Calculated properties

LAK ΔSCF on r2SCAN geometries run on amorphous InGaZnO4 of low density (5.24 g/cm³), O atom (neighbours Ga at 1.87 Å (which has 4 O), Zn at 1.90 Å (4 O), Zn at 1.91 Å (4 O)), defect-free, quenched sample 4 (remark: not checked against measurements; a learned potential made the glass) finished: oxygen 1s core-level binding energy minus its mean value in the film without defects = 0.08 eV
HSE06 ΔSCF on r2SCAN+rVV10 geometries run on SiO2(101) (α-cristobalite, single SiOH: 4.9 nm⁻²), O atom (in C4H10AlO4; bonded to C and Al; accepting an H bond from O) of the adsorbed product of the step O-AlMe(OiPr)* + O3 → O-Al(OiPr)(CH2-OOOH)* (earlier: AlMe2(OiPr) monomer binds at O-H and loses Me as CH4), θ = 0.61 nm⁻² (remark: not checked against measurements; the product may have lower forms) finished: ΔEB(O 1s) relative to gas-phase Al(CH3)2(OiPr) (O bonded to C and Al) = 0.13 eV
LAK ΔSCF on r2SCAN geometries run on In2O3 (amorphous), O atom (of a hydroxyl; neighbours In at 2.19 Å (which has 5 O), In at 2.34 Å (6 O), In at 2.37 Å (6 O); H at 0.992 Å; 0.99 Å from the defect) at interstitial H (charge -1; as a hydroxyl; nearest metals In at 2.6 Å, In at 2.7 Å, In at 3.0 Å, In at 3.2 Å and In at 3.2 Å) (remark: a learned potential made the glass; it may ionize in a larger cell; metals trap two of the electrons, and in HSE06 such forms are almost never as stable as charge +1; includes a lasting rearrangement of the glass; without the cell's charged background, about 0.2 eV higher per unit of positive charge) finished: oxygen 1s core-level binding energy minus its mean value in the film without defects = 1.69 eV
HSE06 ΔSCF on r2SCAN geometries run on monoclinic HfO2 [P21/c], interstitial Ta, charge -1, atom: O with 3 Hf at 2.10 to 2.18 Å and 1 Ta at 2.20 Å, 2.2 Å from the defect (remark: such values missed their lab check) finished: O 1s BE shift referenced to the same crystallographic site in the pristine host = 0.16 eV, O 1s core-level shift with respect to the site-averaged pristine bulk value = -0.10 eV